At the GFN1-xTB (tight binding) level, GeSi6C (Pm, monoclinic) (uniaxial ε_[010] = +2.4%, ε⊥ = 0) shows a mean density of states in a window of roughly ±0.2 eV centred on EF of 0.047 states/eV per atom, a strain energy of 5.128 meV atom⁻¹ and a uniaxial stress σ (positive in tension) of 3.618 GPa.
According to r2SCAN meta-GGA, HfP2S6 (Fdd2) (-0.5% biaxial strain in the (001) plane) (remark: doubtful) has a me* of 1.89 mₑ.